Calculated properties

Q: What does r2SCAN+rVV10 give for the reaction Hf(NEtMe)4 → Hf(NEtMe)3* + NEtMe* (dissociative adsorption) on bare Ge(100) with asymmetric dimers in a p(2×2) arrangement (1.28 nm² cell) (remark: crowded by its periodic images)?
A: The transition-state interatomic distance of the Hf–Ge bond made in the reaction is 2.83 angstrom, the transition-state interatomic distance of the N–Ge bond made in the reaction is 1.94 angstrom, the transition-state interatomic distance of the Hf–N bond broken in the reaction is 3.17 angstrom and the lower bound on the magnitude of the imaginary frequency at the transition state is 33 cm-1.